Simulation summary

[rev-vdW-DF2] Ru3V2Zr (110) surface in P4/mmm, film 8.4 angstroms in thickness: density of states N(E) averaged over approximately E_F ± 0.2 eV = 1.209 states/eV per atom
[r2SCAN+D3(BJ)-ATM] RhSc4Mg3 (110) surface in P4/mmm, film 9.2 angstroms in thickness: density of states N(E) averaged over approximately E_F ± 0.2 eV = 0.911 states/eV per atom, maximum atom-resolved spin moment = 0.496 μ_B
[vdW-DF2] Y3Zn2Si4 in C2/m, (001) surface, 15.7 Å film: density of states N(E) averaged over approximately E_F ± 0.2 eV = 0.373 states/eV per atom
[GGA-PBEsol] CuAu3 (110) surface in Pmmm, film 4.1 angstroms in thickness: density of states N(E) averaged over approximately E_F ± 0.2 eV = 0.344 states/eV per atom
[GGA-PBEsol] MnNb8 (100) surface in I4/mmm, film 14.5 angstroms in thickness: density of states N(E) averaged over approximately E_F ± 0.2 eV = 1.041 states/eV per atom
[rev-vdW-DF2] Al4Ni2NbTa in Cm: density of states N(E) averaged over approximately E_F ± 0.2 eV = 0.750 states/eV per atom
[HSE] WMo2Ru3 in P-6m2, (11-20) surface, 5.5 Å film: density of states N(E) averaged over approximately E_F ± 0.2 eV = 0.695 states/eV per atom
[GGA-PBEsol] Zr4GeC2S in P-6m2: density of states N(E) averaged over approximately E_F ± 0.2 eV = 0.340 states/eV per atom, G_Hill = 109.5 GPa, E_VRH = 269.5 GPa, single-crystal elastic constant C11 = 291.1 GPa, single-crystal elastic constant C12 = 93.26 GPa, single-crystal elastic constant C13 = 107.4 GPa